At the HSE06 level, an interface-adjacent In vacancy in the Al₂O₃/In₀.₅Ga₀.₅As(001) heterostructure with a cation-terminated In₀.₅Ga₀.₅As surface (interface 2: lower cation-terminated In₀.₅Ga₀.₅As(001) against Al₂O₃, depth in In₀.₅Ga₀.₅As: 0.3 Å, nearest neighbors of site: 2 As + 3 O) (remark: one site in one model) shows a net spin moment of the cell at charge -1 of 0.00 μ_B and a smallest As-As interatomic distance across the vacant site (charge state -1) of 2.48 angstrom.

At the r2SCAN level, a substitutional Si impurity at the Zr site paired with a substitutional Mg impurity at the Zr site in monoclinic ZrO₂ (charge -2, C1 symmetry, atom: the defect's Si, with 4 O and 1 Mg as neighbours) (remark: the structure may be metastable in r2SCAN) shows an ωE (stiffest axis, all other atoms clamped) of 652 cm⁻¹, an Einstein-oscillator wavenumber ν̃_E for one atom vibrating along its second-stiffest axis in an otherwise rigid lattice of 638 cm⁻¹ and a single-atom vibrational frequency in the softest direction with all other atoms frozen of 523 cm⁻¹.

According to rev-vdW-DF2 on r²SCAN+rVV10 geometries, the reaction Hf-O + H2 → Hf-H + H-O of one molecule with one Hf-O bond in amorphous La2Hf2O7 (at one 1.98 Å bond picked for a low transition state, with the attacked Hf bonded to 6 O, and the leaving O to 1 Hf and 2 La at angles of 106° and 128° to the bond) (remark: the same calculation in r2SCAN+rVV10 missed its lab check on reaction energies; a learned potential made the glass; other bonds change too; the search is unsure in glasses with a metal; the attacked bond doesn't fully break; the energy may include a settling of the glass) has an energy of the product minus that of the free molecule plus the empty glass of 0.64 eV.

At the r²SCAN+rVV10 level, a single In adatom on Si(111) with one CH₃ on each top Si atom (unreacted on the surface) (remark: this method missed its lab check) shows a single-atom adsorption strength relative to the gas-phase atom (higher = more strongly bound) of 0.28 eV.